Ge-site Al in MnCo$_{2}$Ge (#225) (1 in 8) was studied in PBEsol+DMFT, where its maximum PM-phase persistent d-shell moment equals 3.421 μB and its largest unscreened (instantaneous) d-shell local moment equals 3.597 μB.

HgZn$_{3}$S$_{3}$Se (#160) was studied in HSE, where its lattice constant a equals 3.965 Å, its lattice constant c equals 39.06 Å, its density equals 5.356 g cm⁻³, its mean nearest-neighbour (NN) spacing equals 2.376 Å and its min. internuclear distance equals 2.335 Å.

NaTl$_{2}$MnCl$_{6}$ (#87) was studied in PBEsol+DMFT, where its maximum PM-phase persistent d-shell moment equals 4.040 μB and its largest unscreened (instantaneous) d-shell local moment equals 4.125 μB.

Within GFN1-xTB (tight binding), a neutral vacancy on the B sublattice (site 7 of 7) in B$_{7}$P$_{4}$AsSb$_{2}$ (#8) (42-atom cell) is found to have a calculated widest DOS gap near the Fermi level E$_{F}$ of 1.098 eV and a calculated energy of the lowest unoccupied state relative to the highest occupied state of 0.000 eV.

FeRh$_{2}$In(110) (#225) (8.7 Å film) was studied in GGA-PBEsol, where its γ$_{surf}$ equals 1.70 J/m2.

Ge-site Ag in Bi$_{4}$Ge$_{3}$O$_{12}$ (#220) (1 in 6) was studied in LDA, where its net spin magnetization integrated over the cell equals 0.999 μB and its maximum site-projected spin moment equals 0.071 μB.

An atomically thin sheet of YFeF$_{6}$ (#12) (1 layer) was studied in rVV10, where its energy of cleavage equals 0.35 J/m2.

A neutral Si-on-Au antisite in AuCuSi$_{2}$ (#10) (32-atom cell) was studied in GGA-PBEsol, where its DOS within ~0.4 eV of E$_{F}$ equals 0.249 states/eV per atom.

A neutral Na vacancy (site 5 of 5) in Na4NiTeO6 (P-1) (48-atom cell) was studied in r²SCAN+rVV10, where its net spin magnetization integrated over the cell equals 7 μB and its maximum site-projected spin moment equals 1.664 μB.

Se-site Cl (site 4 of 6) in HfZr$_{3}$Se$_{6}$Te$_{2}$ (#8) (1 in 24) was studied in PET-MAD-S 1.6+D3(BJ) (machine-learned potential), where its substitution energy E$_{sub}$ equals -0.82 eV.

Within HISS, a slab cut parallel to the (100) plane of KAuBr$_{3}$ (about 11 Å thick (on the ordered crystal's own axes), with I for the outermost Br) is found to have a calculated minimum direct band gap of 1.167 eV.

Within r²SCAN, the (11-20) surface of CdZn2Se2Te (P3m1) (8.4 Å film) is found to have a calculated minimum direct band gap of 2.059 eV.

A neutral Sn-on-La antisite (next to 1 P, 2 Sn and 3 Te) in La$_{4}$SnPTe$_{2}$ (#10) (32-atom cell) was studied in GGA-PBEsol, where its DOS within ~0.4 eV of E$_{F}$ equals 0.365 states/eV per atom.

Within PBEsol+SOC, Br-site Se in HfTiBr$_{6}$ (#162) (16.7% Se) is found to have a DOS within ~0.4 eV of E$_{F}$ of 0.312 states/eV per atom, a net spin magnetization integrated over the cell of 0.000 μB and a maximum site-projected spin moment of 0.000 μB.

Within GGA-PBEsol, Fe$_{2}$Co$_{2}$Ni(11$\bar{2}$0) (#160) (3.7 Å film) is found to have a DOS within ~0.2 eV of E$_{F}$ of 1.216 states/eV per atom, a spin polarization around the Fermi energy of -68.76 % and a maximum site-projected spin moment of 2.875 μB.

The (11-20) surface of NaLi2LaP2 (P-3m1) (10.7 Å film) was studied in optB86b-vdW, where its calculated minimum direct band gap equals 1.174 eV.